Computed values

When Ba₂ZrPbO₆ [Fm3̄m, cubic] (-3% biaxial strain in the (001) plane) is calculated with r2SCAN+rVV10 (remark: doubtful), the reciprocal of the direction-averaged inverse hole effective mass is 1.228 m0.